{"compound": "Ge(100)-(2×1) surface with all dimers doubly occupied by Cl (one per dimer atom)", "system": "recoil ejection of Ge from the surface, kick along the outward normal to the Ge atom, which has 4 Ge-Ge bonds to the surface and lies 3.28 Å below the highest atom, 1.28 nm² cell at 0 K, one trajectory after a recoil of 10.42 eV", "method": "r2SCAN molecular dynamics", "restoring force on Ge at 283.16 fs [eV/Å]": 0.27}